At the r2SCAN level, an O atom (bonded to 1 In, 1 Ga and 1 Zn; 3.11 Å from the defect) at an O vacancy holding one H (charge -1; as H on metal; the missing O was bonded to 1 In, 1 Ga and 2 Zn; nearest metals Ga at 1.9 Å, Zn at 2.0 Å, In at 2.2 Å, Zn at 2.7 Å and Ga at 3.5 Å) in low-density amorphous structure of InGaZnO4 at 5.53 grams per cubic centimetre (remark: not checked against measurements; a learned potential made the glass; it may ionize in a larger cell; metals trap two of the electrons, and in HSE06 such forms are almost never as stable as charge +1; without the cell's charged background, about 0.2 eV higher per unit of positive charge; with the core hole its sign may differ) shows an O 1s binding energy shift without final-state effects, relative to the O average in the defect-free film of 0.00 eV and an initial-state oxygen 1s core-electron binding energy minus that of the same atom without the defect of 0.02 eV.